First-principles data

| formula | space group | system | functional | frequency of the most intense IR-active phonon from 50 to 150 cm⁻¹ [cm^-1] | IR intensity of the strongest mode between 50 and 150 cm⁻¹ [km/mol per formula unit] | total IR intensity per unit volume between 50 and 150 cm⁻¹ [km/mol per Å³] | fraction of the full-spectrum IR intensity in the strongest line between 50 and 150 cm⁻¹ [%] | maximum phonon frequency ω_max at the Gamma point (no NAC) [cm^-1] |
|---|---|---|---|---|---|---|---|---|
| sodium tellurate | Pbam | window: 50 150 | DFT-r2SCAN | 89 | 9 | 0.12 | 0.0 | 799 |